Computed values

Within DFT-HSE06, Sc_Mg–Li_Mg in B1 magnesia (q = +1, S = 1/2, approximate Cs symmetry) (remark: HSE06, which gave the structure, may spread the hole too far) is found to have a spin population summed over all Li atoms of 0.00 electrons, a spin population summed over all Mg atoms of -0.03 electrons, a spin population summed over all O atoms of 1.03 electrons and a spin population summed over all Sc atoms of 0.00 electrons.